Simulation summary

Within r2SCAN, tetragonal Pd5SnTe2 (palladium tin telluride) in No. 139 is found to have a cell volume per atom of 20.4 Å^3/atom.